First-principles data

We ran DFT-PBE on the (11-20) surface of GaAlO3 (R3c) (9.8 Å film) and found that its valence band maximum below the vacuum level is 7.07 eV.